monoclinic AuITe [No. 14] by r2SCAN+rVV10, corrected for spin-orbit coupling → calculated band gap 0.87 eV; vs measured: optical gap = 0.9 eV (approximate value, spectral reflectance)
fluorite-type Cl₂Sr by BLYP (remark: of the electrons alone, at long wavelengths) → index of refraction 1.67, birefringence magnitude 0.000; vs measured: refractive index = 1.65 (at 589 nm)